Computed values

BEEF-vdW run on Nb3Se2 (No. 166) finished: lowest optical-branch frequency at the BZ center (negative for an imaginary mode) = -81.26 1/cm
r2SCAN run on O6SeSr2Zn (No. 225) finished: largest normal-mode wavenumber at the simulation cell's Brillouin-zone center = 731.5 1/cm